DFT results

When Ti5In (Cmmm) is calculated with DFT (PBEsol), the lowest q = 0 optical phonon frequency ν_opt (minus sign if imaginary) is 139.0 cm⁻¹.
We ran DFT (PBEsol) on Co6PdNi (P3m1) and found that its lowest q = 0 optical phonon frequency ν_opt (minus sign if imaginary) is 58.65 cm⁻¹.
We ran MACE-MPA-0 (machine-learned potential) on MoNi8 (I4/mmm) and found that its lowest q = 0 optical phonon frequency ν_opt (minus sign if imaginary) is 146.3 cm⁻¹.
When TiSnS3Se (Pm) is calculated with rVV10, the lowest q = 0 optical phonon frequency ν_opt (minus sign if imaginary) is -36.42 cm⁻¹.